ilmenite-type CaZrO3, stress-free, space group R-3; r2SCAN+rVV10 (remark: not checked against measurements; the ilmenite-type cell's phonons weren't tested); ⟨Ca–X⟩ bond length: 2.357 Å; effective coordination number of Ca: 5.9; ⟨Zr–X⟩ bond length: 2.102 Å; effective coordination number of Zr: 5.8
Ruddlesden-Popper Ca2TiO4, (001) film at 0% biaxial strain, space group Pbca; r2SCAN+rVV10 (remark: not checked against measurements); ⟨Ca–X⟩ bond length: 2.407 Å; shortest Ca–ligand distance: 2.264 Å; effective coordination number of Ca: 6; maximum displacement d_max of Ca from its ideal site: 0.18 Å; ⟨Ti–X⟩ bond length: 1.947 Å; shortest Ti–ligand distance: 1.937 Å
Ruddlesden-Popper-type Ca₃Sn₂O₇, stress-free, space group Cmc21; r2SCAN+rVV10 (remark: not checked against measurements); ⟨Ca–X⟩ bond length: 2.382 Å; shortest Ca–ligand distance: 2.248 Å; effective coordination number of Ca: 5.8; maximum displacement d_max of Ca from its ideal site: 0.40 Å; ⟨Sn–X⟩ bond length: 2.066 Å; shortest Sn–ligand distance: 2.040 Å
defect-pyrochlore-structured CaGeO₃, stress-free, space group Fd-3m; r2SCAN+rVV10 (remark: not checked against measurements; the defect-pyrochlore cell's phonons weren't tested); ⟨Ca–X⟩ bond length: 2.403 Å; effective coordination number of Ca: 6; ⟨Ge–X⟩ bond length: 1.899 Å; effective coordination number of Ge: 6
rock-salt CaO, stress-free, space group Fm-3m; r2SCAN+rVV10 (remark: not checked against measurements); ⟨Ca–X⟩ bond length: 2.388 Å; effective coordination number of Ca: 6
perovskite SrTiO₃:Ca (3 Ca_Sr per 8 f.u.), one quasi-random cell, stress-free, space group Pm; r2SCAN+rVV10 (remark: not checked against measurements); ⟨Ca–X⟩ bond length: 2.574 Å; shortest Ca–ligand distance: 2.413 Å; effective coordination number of Ca: 9.1; maximum displacement d_max of Ca from its ideal site: 0.23 Å; ⟨Sr–X⟩ bond length: 2.679 Å; shortest Sr–ligand distance: 2.484 Å
perovskite CaTiO₃ with 2 substitutional Nb_Ti and 1 V_Ca in 8 formula units, most stable arrangement identified, P1 cell fully relaxed at 0 GPa; r2SCAN+rVV10 (remark: not checked against measurements); ⟨Ca–X⟩ bond length: 2.463 Å; shortest Ca–ligand distance: 2.295 Å; effective coordination number of Ca: 7.7; maximum displacement d_max of Ca from its ideal site: 0.36 Å; ⟨Nb–X⟩ bond length: 1.969 Å; shortest Nb–ligand distance: 1.870 Å
perovskite-phase CaTiO₃ with 1 aluminum substituted for titanium and 1 hydrogen interstitial for every 8 formula units, most stable arrangement identified, P1 cell fully relaxed at 0 GPa; r2SCAN+rVV10 (remark: not checked against measurements); ⟨Ca–X⟩ bond length: 2.460 Å; shortest Ca–ligand distance: 2.298 Å; effective coordination number of Ca: 7.7; maximum displacement d_max of Ca from its ideal site: 0.36 Å; ⟨Ti–X⟩ bond length: 1.949 Å; shortest Ti–ligand distance: 1.813 Å
CaTiO₃ (perovskite, 8 f.u. cell, 6 La in place of Ca, 6 Al in place of Ti), one quasi-random cell, stress-free, space group Amm2; r2SCAN+rVV10 (remark: not checked against measurements); ⟨Ca–X⟩ bond length: 2.615 Å; shortest Ca–ligand distance: 2.433 Å; effective coordination number of Ca: 10.2; maximum displacement d_max of Ca from its ideal site: 0.17 Å; ⟨La–X⟩ bond length: 2.623 Å; shortest La–ligand distance: 2.422 Å
CaHfO₃ (ilmenite type), fully optimized at 0 GPa, R3̄ space group; r2SCAN+rVV10 (remark: not checked against measurements; the ilmenite-type cell's phonons weren't tested); ⟨Ca–X⟩ bond length: 2.354 Å; effective coordination number of Ca: 5.9; ⟨Hf–X⟩ bond length: 2.087 Å; effective coordination number of Hf: 5.8
Ruddlesden-Popper-type Ca₃Hf₂O₇, (001) film at 0% biaxial strain, space group Cmc21; r2SCAN+rVV10 (remark: not checked against measurements); ⟨Ca–X⟩ bond length: 2.387 Å; shortest Ca–ligand distance: 2.246 Å; effective coordination number of Ca: 5.6; maximum displacement d_max of Ca from its ideal site: 0.38 Å; ⟨Hf–X⟩ bond length: 2.080 Å; shortest Hf–ligand distance: 2.059 Å
Ruddlesden-Popper-type Ca₂HfO₄, stress-free, space group Pbca; r2SCAN+rVV10 (remark: not checked against measurements); ⟨Ca–X⟩ bond length: 2.355 Å; shortest Ca–ligand distance: 2.243 Å; effective coordination number of Ca: 5.2; maximum displacement d_max of Ca from its ideal site: 0.36 Å; ⟨Hf–X⟩ bond length: 2.085 Å; shortest Hf–ligand distance: 2.071 Å
CaTiO₃ in the hexagonal 4H structure, fully optimized at 0 GPa, P31c space group; r2SCAN+rVV10 (remark: not checked against measurements; the 4H hexagonal cell's phonons weren't tested); ⟨Ca–X⟩ bond length: 2.367 Å; effective coordination number of Ca: 5.8; ⟨Ti–X⟩ bond length: 1.938 Å; effective coordination number of Ti: 5.4
α-PbO2-type TiO2 with 2 Ca for Ti and 2 O vacancies in 8 formula units, lowest arrangement found, stress-free, space group P1; r2SCAN+rVV10 (remark: not checked against measurements; the α-PbO2-type cell is probably only metastable; the α-PbO2-type cell is partly reconstructed; the α-PbO2-type cell's phonons weren't tested); ⟨Ca–X⟩ bond length: 2.334 Å; effective coordination number of Ca: 6.2; ⟨Ti–X⟩ bond length: 1.896 Å; effective coordination number of Ti: 4.8
perovskite BaTiO3 with 3 Ca for Ba in 8 formula units, one quasi-random cell, stress-free, space group Pmm2; r2SCAN+rVV10 (remark: not checked against measurements); ⟨Ca–X⟩ bond length: 2.599 Å; shortest Ca–ligand distance: 2.427 Å; effective coordination number of Ca: 8.7; maximum displacement d_max of Ca from its ideal site: 0.46 Å; ⟨Ba–X⟩ bond length: 2.818 Å; shortest Ba–ligand distance: 2.722 Å
perovskite CaTiO3 with 6 Sn for Ti in 8 formula units, one quasi-random cell, stress-free, space group P21; r2SCAN+rVV10 (remark: not checked against measurements); ⟨Ca–X⟩ bond length: 2.436 Å; shortest Ca–ligand distance: 2.292 Å; effective coordination number of Ca: 6.8; maximum displacement d_max of Ca from its ideal site: 0.36 Å; ⟨Sn–X⟩ bond length: 2.055 Å; shortest Sn–ligand distance: 2.040 Å
Ruddlesden-Popper-type Ca₂ZrO₄, Pbca film, +2% equibiaxial strain in the (001) film plane; r2SCAN+rVV10 (remark: not checked against measurements); ⟨Ca–X⟩ bond length: 2.368 Å; shortest Ca–ligand distance: 2.237 Å; effective coordination number of Ca: 5.2; maximum displacement d_max of Ca from its ideal site: 0.35 Å; ⟨Zr–X⟩ bond length: 2.119 Å; shortest Zr–ligand distance: 2.073 Å
perovskite CaTiO₃ with 1 substitutional Ti_Ca and 1 V_Ca in 8 formula units, energetically preferred among the configurations studied, mechanically free, space group No. 25 (Pmm2); r2SCAN+rVV10 (remark: not checked against measurements); ⟨Ca–X⟩ bond length: 2.444 Å; shortest Ca–ligand distance: 2.254 Å; effective coordination number of Ca: 7.7; maximum displacement d_max of Ca from its ideal site: 0.62 Å; ⟨Ti–X⟩ bond length: 1.938 Å; shortest Ti–ligand distance: 1.788 Å